Simulation summary

PbO, nanosheet, uniaxial strain of +6% in the sheet plane, transverse to the shortest primitive vector by HSE06 -> EA 1.7 eV
As2Se3, nanosheet, under an in-plane biaxial strain of +1.6% by PBE+D3 -> EA 3.8 eV
HSnPO3, nanosheet by r²SCAN -> EA 1.8 eV
HfSe2, nanosheet by HSE06 -> EA 4.8 eV
Hf2Zr2Se4Te3S, sheet by rSCAN -> EA 5.0 eV
WMo3O12, nanosheet by LDA (remark: doubtful) -> EA 7.6 eV
W2MoS4Se2, nanosheet, under an in-plane biaxial strain of +1.5% by r²SCAN (remark: doubtful) -> EA 4.4 eV
GeP, nanosheet by PBEsol -> EA 4.0 eV
ScSb3Se2Te4, nanosheet, uniaxial strain of +1.2% in the sheet plane, transverse to the shortest primitive vector by PBEsol (remark: doubtful) -> EA 4.2 eV
CdTiCl6, nanosheet, under an in-plane biaxial strain of +0.8% by HSE06 -> EA 5.4 eV
Pb2SSe, nanosheet by AM05 (remark: doubtful) -> EA 3.0 eV
WSSe, nanosheet, under an in-plane biaxial strain of -1.2% by PBEsol (remark: doubtful) -> EA 4.0 eV
Ge2TeSe, sheet, +2% uniaxial strain along a shortest lattice vector by rSCAN (remark: doubtful) -> EA 3.8 eV
MoSe2, nanosheet by HSE06 -> EA 3.6 eV
GaS, nanosheet, uniaxial strain of +0.75% in the sheet plane, transverse to the shortest primitive vector by PBEsol -> EA 3.8 eV
WTe2, nanosheet, uniaxially strained by -3% along a shortest lattice vector by PBE -> EA 3.4 eV